Calculations on Mg2AlGaTe2Se3 (C2/m) with PET-OMAD-S+D3(BJ) (machine-learned potential) yield a Voigt–Reuss–Hill shear modulus of 17.03 GPa, an E_VRH of 45.34 GPa, a largest normal-mode wavenumber at the simulation cell's Brillouin-zone center of 370.0 cm-1, a Mg2Ga2Te2Se3–Mg2Al2Te2Se3 mixing energy (P-3m1 endmembers as reference) of -0.971 meV atom⁻¹ and a ν (Hill average) of 0.331.
With PET-MAD-S 1.6 (machine-learned potential), we obtain for Al3Cu4 (R3, no. 146) a Voigt–Reuss–Hill shear modulus of 30.40 GPa, an E_VRH of 83.85 GPa, an elastic stiffness c11 of 162.6 GPa, an elastic stiffness c12 of 85.83 GPa, an elastic stiffness c13 of 90.73 GPa and an elastic stiffness c33 of 180.2 GPa.
Calculations on Al2LaSr2Ge4 (C2/m, no. 12) with PET-OMAD-S (machine-learned potential) yield a Voigt–Reuss–Hill shear modulus of 31.97 GPa, an E_VRH of 80.50 GPa, a largest normal-mode wavenumber at the simulation cell's Brillouin-zone center of 308.7 cm-1, a Sr3Al2Ge4–La3Al2Ge4 mixing energy (C2/m endmembers as reference) of 21.66 meV atom⁻¹, a ν (Hill average) of 0.259 and a longitudinal wave velocity of the polycrystalline aggregate of 4.327 km/s.
Calculations on Cd3Se2Te (I-4m2, no. 119) with PET-OMat-S (machine-learned potential) yield a Voigt–Reuss–Hill shear modulus of 14.61 GPa, an E_VRH of 39.18 GPa, a ν (Hill average) of 0.341, a longitudinal wave velocity of the polycrystalline aggregate of 3.349 km/s, a transverse sound velocity vt of the polycrystalline aggregate of 1.646 km/s and a Debye temperature (elastic) of 173.4 K.
Calculations on Al2GeSe (I-42d) with PET-OMAD-S+D3(BJ) (machine-learned potential) yield a Voigt–Reuss–Hill shear modulus of 28.13 GPa, an E_VRH of 73.26 GPa, an elastic stiffness c11 of 84.13 GPa, an elastic stiffness c12 of 51.93 GPa, an elastic stiffness c13 of 48.20 GPa and an elastic stiffness c33 of 89.81 GPa.
Calculations on In3Rh2Sc3 (P-62m, no. 189) with PET-OMAD-S (machine-learned potential) yield a Voigt–Reuss–Hill shear modulus of 50.55 GPa, an E_VRH of 129.4 GPa, an elastic stiffness c11 of 174.0 GPa, an elastic stiffness c12 of 73.06 GPa, an elastic stiffness c13 of 68.40 GPa and an elastic stiffness c33 of 124.9 GPa.
Calculations on MgGaAlSe2Te2 (C2) with PET-MAD-S 1.6 (machine-learned potential) yield a Voigt–Reuss–Hill shear modulus of 18.98 GPa, an E_VRH of 47.95 GPa, a ν (Hill average) of 0.263, a longitudinal wave velocity of the polycrystalline aggregate of 3.679 km/s, a transverse sound velocity vt of the polycrystalline aggregate of 2.085 km/s and a Debye temperature (elastic) of 224.6 K.
With PET-OMat-S (machine-learned potential), we obtain for Ca2AuGa (P4/mmm) a Voigt–Reuss–Hill shear modulus of 25.30 GPa, an E_VRH of 63.93 GPa, an elastic stiffness c11 of 72.87 GPa, an elastic stiffness c12 of 28.74 GPa, an elastic stiffness c13 of 34.35 GPa and an elastic stiffness c33 of 65.16 GPa.
With MACE-MPA-0 (machine-learned potential), we obtain for HgZn3Se2Te2 (R3m) a Voigt–Reuss–Hill shear modulus of 18.25 GPa, an E_VRH of 48.15 GPa, an elastic stiffness c11 of 72.08 GPa, an elastic stiffness c12 of 31.53 GPa, an elastic stiffness c13 of 26.98 GPa and an elastic stiffness c33 of 85.14 GPa.
Calculations on Cu8Ti (I4/mmm, no. 139) with EAM (force field) yield a Voigt–Reuss–Hill shear modulus of 27.84 GPa, an E_VRH of 75.27 GPa, an elastic stiffness c11 of 150.0 GPa, an elastic stiffness c12 of 33.15 GPa, an elastic stiffness c13 of 76.42 GPa and an elastic stiffness c33 of 93.04 GPa.
Calculations on Zn2HgBeS4 (R3m, no. 160) with MACE-MPA-0 (machine-learned potential) yield a Voigt–Reuss–Hill shear modulus of 27.15 GPa, an E_VRH of 71.48 GPa, an elastic stiffness c11 of 100.4 GPa, an elastic stiffness c12 of 43.00 GPa, an elastic stiffness c13 of 40.96 GPa and an elastic stiffness c33 of 137.0 GPa.
Calculations on NiPd2Co (R3m, no. 160) with EAM (force field) yield a Voigt–Reuss–Hill shear modulus of 57.48 GPa, an E_VRH of 155.3 GPa, an elastic stiffness c11 of 266.5 GPa, an elastic stiffness c12 of 134.4 GPa, an elastic stiffness c13 of 118.0 GPa and an elastic stiffness c33 of 287.0 GPa.
Calculations on Zn5Pd4Zr (P4/mmm, no. 123) with MACE-MPA-0 (machine-learned potential) (remark: doubtful: the cell is unstable against strain in DFT) yield a Voigt–Reuss–Hill shear modulus of 31.94 GPa, an E_VRH of 87.61 GPa, an elastic stiffness c11 of 122.7 GPa, an elastic stiffness c12 of 109.9 GPa, an elastic stiffness c13 of 105.1 GPa and an elastic stiffness c33 of 136.6 GPa.
Calculations on Al2Ag2Sr (I4/mmm, no. 139) with MACE-MPA-0 (machine-learned potential) yield a Voigt–Reuss–Hill shear modulus of 19.58 GPa, an E_VRH of 52.26 GPa, an elastic stiffness c11 of 72.94 GPa, an elastic stiffness c12 of 37.77 GPa, an elastic stiffness c13 of 45.72 GPa and an elastic stiffness c33 of 70.72 GPa.
Calculations on Rb4Cd2PbSn (Amm2) with r2SCAN yield a Voigt–Reuss–Hill shear modulus of 6.88 GPa, an E_VRH of 17.61 GPa, a largest normal-mode wavenumber at the simulation cell's Brillouin-zone center of 177.3 cm-1, a ν (Hill average) of 0.280, a longitudinal wave velocity of the polycrystalline aggregate of 2.266 km/s and a transverse sound velocity vt of the polycrystalline aggregate of 1.253 km/s.
Calculations on Co9B2CSn3 (P-3m1) with PET-OMat-S (machine-learned potential) yield a Voigt–Reuss–Hill shear modulus of 73.63 GPa, an E_VRH of 196.1 GPa, a largest normal-mode wavenumber at the simulation cell's Brillouin-zone center of 695.0 cm-1, a Co3BSn–Co3CSn mixing energy (Pm-3m endmembers as reference) of -8.358 meV atom⁻¹, a ν (Hill average) of 0.331 and a longitudinal wave velocity of the polycrystalline aggregate of 5.738 km/s.
Calculations on Cd9YCe2 (Immm, no. 71) with PET-OMat-S (machine-learned potential) yield a Voigt–Reuss–Hill shear modulus of 20.84 GPa, an E_VRH of 54.96 GPa, a largest normal-mode wavenumber at the simulation cell's Brillouin-zone center of 151.6 cm-1, a CeCd3–YCd3 mixing energy (Fm-3m endmembers as reference) of 0.685 meV atom⁻¹, a ν (Hill average) of 0.318 and a longitudinal wave velocity of the polycrystalline aggregate of 3.153 km/s.
With MACE-MPA-0 (machine-learned potential), we obtain for TiNiAg (I4mm) a Voigt–Reuss–Hill shear modulus of 47.95 GPa, an E_VRH of 127.8 GPa, an elastic stiffness c11 of 166.8 GPa, an elastic stiffness c12 of 133.1 GPa, an elastic stiffness c13 of 94.48 GPa and an elastic stiffness c33 of 169.4 GPa.
With PET-OMAD-S (machine-learned potential), we obtain for Y2CaSe4 (Imma, no. 74) a Voigt–Reuss–Hill shear modulus of 28.00 GPa, an E_VRH of 68.68 GPa, a ν (Hill average) of 0.226, a longitudinal wave velocity of the polycrystalline aggregate of 4.128 km/s, a transverse sound velocity vt of the polycrystalline aggregate of 2.455 km/s and a Debye temperature (elastic) of 268.9 K.
With PBEsol, we obtain for Sr2ZnPBi (P2_1/m, no. 11) a Voigt–Reuss–Hill shear modulus of 19.36 GPa, an E_VRH of 48.91 GPa, a ν (Hill average) of 0.263, a longitudinal wave velocity of the polycrystalline aggregate of 3.362 km/s and a transverse sound velocity vt of the polycrystalline aggregate of 1.906 km/s.
Calculations on MnBe5Te6 (Cm) with HSE06 yield a Voigt–Reuss–Hill shear modulus of 33.64 GPa, an E_VRH of 84.10 GPa, a largest local spin magnetic moment μ_spin of 4.565 μ_B, a BeTe–MnTe mixing energy (F-43m endmembers as reference) of 30.23 meV atom⁻¹, a ν (Hill average) of 0.250 and a longitudinal wave velocity of the polycrystalline aggregate of 4.485 km/s.
Calculations on Zn4SeTe3 (Cm) with r2SCAN yield a Voigt–Reuss–Hill shear modulus of 26.25 GPa, an E_VRH of 67.58 GPa, a ν (Hill average) of 0.287, a longitudinal wave velocity of the polycrystalline aggregate of 3.963 km/s, a transverse sound velocity vt of the polycrystalline aggregate of 2.165 km/s and a Debye temperature (elastic) of 240.2 K.
Calculations on ZnCu2Cl4 (I-42m, no. 121) with PET-OMat-S (machine-learned potential) yield a Voigt–Reuss–Hill shear modulus of 9.78 GPa, an E_VRH of 25.61 GPa, an elastic stiffness c11 of 28.66 GPa, an elastic stiffness c12 of 16.52 GPa, an elastic stiffness c13 of 19.86 GPa and an elastic stiffness c33 of 33.25 GPa.
Calculations on AgPd2Sr2 (P4/mbm, no. 127) with SevenNet-l3i5 (machine-learned potential) yield a Voigt–Reuss–Hill shear modulus of 18.10 GPa, an E_VRH of 48.36 GPa, an elastic stiffness c11 of 62.56 GPa, an elastic stiffness c12 of 37.10 GPa, an elastic stiffness c13 of 42.70 GPa and an elastic stiffness c33 of 76.66 GPa.
With PET-MAD-S 1.6 (machine-learned potential), we obtain for GaMg2Ag2Y2 (Cm, no. 8) a Voigt–Reuss–Hill shear modulus of 25.97 GPa, an E_VRH of 68.17 GPa, a largest normal-mode wavenumber at the simulation cell's Brillouin-zone center of 290.9 cm-1, an Y2Ag2Ga3–Y2Ag2Mg3 mixing energy (C2/m endmembers as reference) of 2.864 meV atom⁻¹, a ν (Hill average) of 0.313 and a longitudinal wave velocity of the polycrystalline aggregate of 4.151 km/s.
With PET-OMat-S (machine-learned potential), we obtain for FeReP (Pnma, no. 62) a Voigt–Reuss–Hill shear modulus of 152.0 GPa, an E_VRH of 385.5 GPa, a ν (Hill average) of 0.268, a longitudinal wave velocity of the polycrystalline aggregate of 6.141 km/s, a transverse sound velocity vt of the polycrystalline aggregate of 3.458 km/s and a Debye temperature (elastic) of 501.9 K.
Calculations on SnIn2ZnSr (I4mm, no. 107) with PET-OMat-S (machine-learned potential) yield a Voigt–Reuss–Hill shear modulus of 11.05 GPa, an E_VRH of 30.19 GPa, an elastic stiffness c11 of 43.62 GPa, an elastic stiffness c12 of 33.53 GPa, an elastic stiffness c13 of 31.37 GPa and an elastic stiffness c33 of 60.85 GPa.
With MACE-MPA-0 (machine-learned potential), we obtain for ZnCaGe2N4 (I-4, no. 82) a Voigt–Reuss–Hill shear modulus of 58.25 GPa, an E_VRH of 152.6 GPa, an elastic stiffness c11 of 247.4 GPa, an elastic stiffness c12 of 88.00 GPa, an elastic stiffness c13 of 120.5 GPa and an elastic stiffness c33 of 126.5 GPa.
With PBEsol, we obtain for SnPb6S7 (R-3, no. 148) a Voigt–Reuss–Hill shear modulus of 32.76 GPa, an E_VRH of 83.16 GPa, an elastic stiffness c11 of 101.8 GPa, an elastic stiffness c12 of 31.45 GPa and an elastic stiffness c13 of 46.96 GPa.
With PET-OMAD-S (machine-learned potential), we obtain for Au7Cu2 (P-31m, no. 162) a Voigt–Reuss–Hill shear modulus of 23.36 GPa, an E_VRH of 66.83 GPa, an elastic stiffness c11 of 190.8 GPa, an elastic stiffness c12 of 143.1 GPa, an elastic stiffness c13 of 140.2 GPa and an elastic stiffness c33 of 207.5 GPa.
With PET-OMat-S (machine-learned potential), we obtain for RhPtGe (F-43m) a Voigt–Reuss–Hill shear modulus of 65.78 GPa, an E_VRH of 175.5 GPa, an elastic stiffness c11 of 316.2 GPa, an elastic stiffness c12 of 105.9 GPa, an elastic stiffness c44 of 47.58 GPa and a ν (Hill average) of 0.334.
With SevenNet-0 (machine-learned potential), we obtain for ordered TaW0.5Mo0.5P2 (P-6m2, no. 187) a Voigt–Reuss–Hill shear modulus of 60.87 GPa, an E_VRH of 166.1 GPa, an elastic stiffness c11 of 233.2 GPa, an elastic stiffness c12 of 146.2 GPa, an elastic stiffness c13 of 209.8 GPa and an elastic stiffness c33 of 391.4 GPa.